DFT results

crystal, symmetry, case, theory, LDA energy relative to the mixture of competing phases [meV atom⁻¹]
Mn₂InN, P6₃/mmc, compare: mixture, LDA against the same mixture relaxed again, -14
TiMoAl₂Si₂, F222, compare: mixture, LDA against the same mixture relaxed again, 100
MgGe(BO₃)₂, R3̄, compare: mixture, LDA against the same mixture relaxed again, -3
Ca₃MgSe₄, Pm3̄m, compare: mixture, LDA against the same mixture relaxed again, 38
Sc₄Hf₂Ta₄SnC₈, P2/m, compare: mixture, LDA against the same mixture relaxed again, 58
NaCu6Rh9O18, P31m, compare: mixture, LDA against the same mixture relaxed again, 34
DyFeSi, P4/nmm, compare: mixture, LDA against the same mixture, -104
TiNb₇N₁₂, Pm, compare: mixture, LDA against the same mixture relaxed again, 12